Simulation summary

MgScGaO4 in Imma, #74, interstitial hydrogen, Δμ at the growth limit of lowest defect ΔHf
functional: r2SCAN with HSE06 band edges
formation energy (EF = Eg/2): 0.59 eV

CdP4 in P2_1/c, #14, interstitial hydrogen, Δμ at the growth limit of lowest defect ΔHf
functional: r2SCAN with HSE06 band edges
formation energy (EF = Eg/2): 1.56 eV

alpha-Ga2O3, chlorine at the oxygen position, Δμ at the growth limit of lowest defect ΔHf
functional: r2SCAN with HSE06 band edges
remark: further charges may be stable
formation energy (EF = Eg/2): 1.73 eV

Cu2Al2Te3S in C2, F on S's site, in the growth that favours it most
functional: r2SCAN+rVV10 with HSE06 band edges
formation energy (EF = Eg/2): 2.51 eV

Zn5Se4S in R3m, #160, selenium vacancy, lattice site 3a (0 0 0.95), growth environment most favourable for its incorporation
functional: r2SCAN with HSE06 band edges
remark: further charges may be stable
formation energy (EF = Eg/2): 2.02 eV

Zn2SnO4 in P4_122, #91, interstitial zinc, Δμ at the growth limit of lowest defect ΔHf
functional: r2SCAN with HSE06 band edges
remark: further charges may be stable
formation energy (EF = Eg/2): 0.00 eV

CaSi(BO3)2 in R-3, #148, lanthanum at the calcium position, Δμ at the growth limit of lowest defect ΔHf
functional: r2SCAN with HSE06 band edges
formation energy (EF = Eg/2): 0.20 eV

CuPdSbS3 in P2_12_12_1, #19, fluorine at the sulfur position, lattice site 4a (0.22 0.13 0.91), growth environment most favourable for its incorporation
functional: r2SCAN with HSE06 band edges
remark: further charges may be stable
formation energy (EF = Eg/2): 1.19 eV

Sr4Zr3TiO12 in P-1, #2, lanthanum at the strontium position, 2i site, fractional coordinates 0.5, 0.98, 0.74, growth regime where this defect forms most readily
functional: r2SCAN with HSE06 band edges
remark: further charges may be stable
formation energy (EF = Eg/2): -1.38 eV

HfSnSi2O7 in C2, #5, interstitial hydrogen, Δμ at the growth limit of lowest defect ΔHf
functional: r2SCAN with HSE06 band edges
formation energy (EF = Eg/2): 1.43 eV

CuAu-ordered GaAlN2 in P-4m2, Mg on Ga's site, in the growth that favours it most
functional: r2SCAN with HSE06 band edges
remark: further charges may be stable
formation energy (EF = Eg/2): 0.88 eV

LaAg3P2S8 in C2/c, #15, magnesium at the lanthanum position, Δμ at the growth limit of lowest defect ΔHf
functional: r2SCAN with HSE06 band edges
formation energy (EF = Eg/2): 0.02 eV

Sr2CuO2Br in R-3m, #166, copper vacancy, Δμ at the growth limit of lowest defect ΔHf
functional: r2SCAN with HSE06 band edges
formation energy (EF = Eg/2): 1.51 eV

SrGa2Ge2O8 in P21/c, Co on Ga's site, site 4e at 0.43 0.08 0.73, in the growth that favours it most
functional: r2SCAN with HSE06 band edges
remark: further charges may be stable
formation energy (EF = Eg/2): 0.74 eV

SrZn2(AsO4)2 in P2_1/c, #14, thulium at the strontium position, Δμ at the growth limit of lowest defect ΔHf
functional: r2SCAN with HSE06 band edges
formation energy (EF = Eg/2): 1.17 eV

Sn(IO3)4 in P-1, #2, nitrogen at the oxygen position, 2i, frac. coords. 0.21 0.06 0.2, atomic μ fixed by the host's decomposition phases
functional: r2SCAN+rVV10 with HSE06 band edges
formation energy (EF = Eg/2): 4.91 eV

AlGeP in P3m1, P vacancy, site 1c at 2/3 1/3 0.41, in the growth that favours it most
functional: r2SCAN with HSE06 band edges
formation energy (EF = Eg/2): 2.47 eV

Ba2OSe in Pmn2_1, #31, selenium vacancy, Δμ at the growth limit of lowest defect ΔHf
functional: r2SCAN+rVV10 with HSE06 band edges
remark: further charges may be stable
formation energy (EF = Eg/2): -1.23 eV

2H-MoS2 in P63/mmc, interstitial Si, in the growth that favours it most
functional: r2SCAN+rVV10 with HSE06 band edges
formation energy (EF = Eg/2): 3.43 eV

Al17O21N3 in P1, #1, aluminum vacancy, lattice site 1a (0.0 1.0 0.51), growth environment most favourable for its incorporation
functional: r2SCAN with HSE06 band edges
remark: further charges may be stable
formation energy (EF = Eg/2): 3.37 eV

Zn2GeSiP4 in I-4, #82, antisite silicon on the germanium sublattice, Δμ at the growth limit of lowest defect ΔHf
functional: r2SCAN with HSE06 band edges
formation energy (EF = Eg/2): 0.00 eV

CsBF4 in Pnma, #62, oxygen at the fluorine position, 4c site (0.12, 0.25, 0.56), most favorable growth conditions for this defect
functional: r2SCAN with HSE06 band edges
formation energy (EF = Eg/2): 1.84 eV

AgBi3O2(PO4)2 in P1, #1, oxygen vacancy, Wyckoff position 1a at (0.82, 0.35, 0.01), chemical potentials set by the host's decomposition phases
functional: r2SCAN with HSE06 band edges
remark: further charges may be stable
formation energy (EF = Eg/2): 2.82 eV

clinopyroxene ZnSiO3 in C2/c, #15, interstitial hydrogen, Δμ at the growth limit of lowest defect ΔHf
functional: r2SCAN with HSE06 band edges
formation energy (EF = Eg/2): 0.70 eV